substitutional Cl on the Al sublattice at the L12 Al₃Sc Σ11[11̄0](113) STGB, solute replacing Al at 1.3 Å from the GB plane, coverage of 1 atom per 1.11 nm² by DFT-r2SCAN (remark: not checked against measurements) => E_seg vs. substitutional solute in bulk Al₃Sc (E_seg < 0: segregation favored) -0.66 eV
Pd5SnSi (P4/mmm), r2SCAN structure by DFT-r2SCAN => ρλ along the a axis at constant λ 30.9 ×10⁻¹⁶ Ω m², ρ₀λ product along c (constant mean free path approximation) 26.3 ×10⁻¹⁶ Ω m², ρλ product (constant mean free path, from the direction-averaged conductivity) 29.2 ×10⁻¹⁶ Ω m²